Computed values

[r²SCAN] Rb2GeTe3O12 (R-3m): mass density = 5.43 g/cm^3, ΔE vs. competing phases = -74 meV per atom, E_coh per atom = 4.00 eV/atom
[r2SCAN+rVV10] CdMg₂S₃ (#9): mass density = 3.06 g/cm^3, ΔE vs. competing phases = 39 meV per atom, E_coh per atom = 3.72 eV/atom
[r²SCAN] FeSc₂Si₂ (#12): mass density = 4.07 g/cm^3, ΔE vs. competing phases = -6 meV per atom, DOS at EF = 0.39 per eV per atom
[r²SCAN] Al₃Ti₇C₉ (#194), no spin: mass density = 4.39 g/cm^3, E_coh per atom = 6.64 eV/atom, DOS at EF = 0.104 per eV per atom
[r²SCAN] Be₈RhMg₆LiSi₁₆P₃₂ (#1), no spin: mass density = 2.48 g/cm^3, E_coh per atom = 4.01 eV/atom
[r2SCAN+rVV10] RuFe₃Sc₂ (#194): mass density = 6.63 g/cm^3, ΔE vs. competing phases = 20 meV per atom, E_coh per atom = 5.23 eV/atom, DOS at EF = 0.43 per eV per atom
[r²SCAN] ScZr4N4 (I4/m): mass density = 6.41 g/cm^3, ΔE vs. competing phases = 45 meV per atom, E_coh per atom = 6.89 eV/atom, DOS at EF = 0.37 per eV per atom
[r²SCAN] Ga₄CoSr (#51): mass density = 6.40 g/cm^3, ΔE vs. competing phases = 59 meV per atom, E_coh per atom = 3.33 eV/atom, DOS at EF = 0.33 per eV per atom
[r²SCAN] OsSn₁₁O₂₄ (#47): mass density = 7.23 g/cm^3, ΔE vs. competing phases = 10 meV per atom, E_coh per atom = 4.91 eV/atom
[r2SCAN+U+rVV10] SrCuO₄ (#2): mass density = 4.59 g/cm^3, ΔE vs. competing phases = 72 meV per atom
[r²SCAN] MgTi2O4 (Cmcm), no spin: mass density = 4.48 g/cm^3, E_coh per atom = 6.27 eV/atom, DOS at EF = 0.331 per eV per atom [expt.: MgTi2O4 (spinel, Fd-3m): density 4.05 g/cm³ (pycnometry)]
[r2SCAN+rVV10] In₃LaI₆ (#14): mass density = 4.87 g/cm^3, ΔE vs. competing phases = 54 meV per atom, E_coh per atom = 3.03 eV/atom
[r²SCAN] Cu₄ScP₂ (#136): mass density = 6.47 g/cm^3, ΔE vs. competing phases = 8 meV per atom, E_coh per atom = 4.31 eV/atom, DOS at EF = 0.24 per eV per atom
[r²SCAN] SnInTe (#166): mass density = 5.37 g/cm^3, ΔE vs. competing phases = 14 meV per atom, E_coh per atom = 2.93 eV/atom
[r²SCAN] CdRh₂Zr (#225): mass density = 10.21 g/cm^3, ΔE vs. competing phases = -57 meV per atom, E_coh per atom = 5.11 eV/atom, DOS at EF = 0.25 per eV per atom
[r²SCAN] MgLi₂SiO₄ (#7): mass density = 2.64 g/cm^3, ΔE vs. competing phases = -23 meV per atom, E_coh per atom = 5.43 eV/atom
[r²SCAN] SnIn₂O₅ (#63): mass density = 6.29 g/cm^3, ΔE vs. competing phases = 58 meV per atom, E_coh per atom = 4.58 eV/atom
[r²SCAN] RhLiNa₂H₄ (#139): mass density = 3.08 g/cm^3, ΔE vs. competing phases = 39 meV per atom, E_coh per atom = 2.67 eV/atom
[r2SCAN+rVV10] Ge₅Te₆ (#166): mass density = 6.31 g/cm^3, ΔE vs. competing phases = 24 meV per atom, E_coh per atom = 3.25 eV/atom, DOS at EF = 0.50 per eV per atom
[r²SCAN] α-Co (#194), no spin: mass density = 9.84 g/cm^3, E_coh per atom = 4.19 eV/atom, DOS at EF = 2.556 per eV per atom [expt.: Co (P63/mmc): cohesive energy 4.44 eV per atom (sublimation energy); Co (α, hcp, P63/mmc): density 8.9 g/cm³ (293 K)]
[r²SCAN] ZnSc₃N (#167): mass density = 4.25 g/cm^3, ΔE vs. competing phases = -54 meV per atom, E_coh per atom = 4.77 eV/atom, DOS at EF = 0.09 per eV per atom
[r2SCAN+rVV10] Ga₃AsSe₃ (#8): mass density = 5.13 g/cm^3, ΔE vs. competing phases = 10 meV per atom, E_coh per atom = 3.51 eV/atom
[r2SCAN+rVV10] Ca₃Sb₂Te₂S₄ (#166): mass density = 4.30 g/cm^3, ΔE vs. competing phases = 31 meV per atom, E_coh per atom = 4.10 eV/atom
[LDA] CrSi2-type TaGe₂: mass density = 11.68 g/cm^3, ΔE vs. competing phases = -73 meV per atom, DOS at EF = 0.42 per eV per atom [expt.: density 11.28 g/cm³ (CrSi2 type, pycnometric)]
[r²SCAN] Pd₂Rh (#139): mass density = 11.86 g/cm^3, ΔE vs. competing phases = 49 meV per atom, E_coh per atom = 4.49 eV/atom, DOS at EF = 0.75 per eV per atom
[r²SCAN] chalcopyrite BeSiAs2 (I-42d): mass density = 4.10 g/cm^3, ΔE vs. competing phases = -118 meV per atom
[r²SCAN] Ag2MoO4 (Fd-3m): mass density = 6.21 g/cm^3, ΔE vs. competing phases = -25 meV per atom, E_coh per atom = 4.56 eV/atom [expt.: density 6.18 g/cm³ (cubic, 298 K)]
[r2SCAN+rVV10] Tl₂Se₅ (#12): mass density = 6.89 g/cm^3, ΔE vs. competing phases = 16 meV per atom, E_coh per atom = 2.78 eV/atom
[HSE06] Tb3GaS2 (Immm): mass density = 7.42 g/cm^3, ΔE vs. competing phases = 12 meV per atom
[r²SCAN] ScRh2F9 (P321): mass density = 4.68 g/cm^3, ΔE vs. competing phases = 42 meV per atom, E_coh per atom = 4.49 eV/atom
[r²SCAN] TiNb5C5 (C2/m): mass density = 7.26 g/cm^3, ΔE vs. competing phases = 31 meV per atom, E_coh per atom = 7.53 eV/atom, DOS at EF = 0.33 per eV per atom
[HSEsol] LiGe₂₆Te₂₇ (#225): mass density = 6.40 g/cm^3, ΔE vs. competing phases = 30 meV per atom